Calculated properties

According to HSE06, KUS<sub>2</sub> (R-3m) has a calculated least direct gap of 0.49 eV.
According to r2SCAN, Ca<sub>3</sub>BSb (Pm-3m) has a density of 3.09 g/cm³, an energy above competing phases of 416 meV/atom, a cohesive energy of 3.34 eV/atom and a states at Fermi level of 0.41 per eV per atom.
According to r2SCAN, BC2P (I-42d) has a formation energy of -0.11 eV/atom.
At the r2SCAN level, the (110) surface of Ti4Fe5Sb4 (P-43m) shows a surface energy of 1.46 J/m2.